First-principles data

DFT (PBEsol) gives SrLi (Pm-3m) a DOS near E$_F$ (about ±0.2 eV) of 1.050 states/eV per atom, an average Fermi velocity of 4.585 10⁵ m/s, an orientationally averaged unscreened plasma frequency of 4.638 eV and an orientation-averaged ρλ product of 12.45 10⁻¹⁶ Ω m².
DFT (PBEsol) predicts that MoAlN2 (P3m1) has an elastic constant C$_{13}$ of 168.1 GPa, an elastic constant C$_{33}$ of 520.4 GPa, an elastic constant C$_{44}$ of 60.02 GPa, an orientationally averaged unscreened plasma frequency of 3.610 eV, a Drude plasma frequency for light polarized in the basal plane of 3.573 eV and a Drude plasma frequency for light polarized along c of 3.683 eV.
DFT (PBEsol) predicts that MoW$_2$ (I4/mmm) (on the lattice of NbW2) has a Debye temperature from elastic wave velocities of 374.9 K.
DFT (PBEsol) predicts that ScInAl$_2$N$_4$ (R3m) has a formation energy of -1.06 eV atom⁻¹.